Crystal & Symmetry & Case & Method & Density of states within about 0.2 eV of the Fermi level [states/eV per atom] \\
\hline
CoPt3GeSi3 & Pm & +1.5% uniaxial strain along [100] & revPBE & 0.299 \\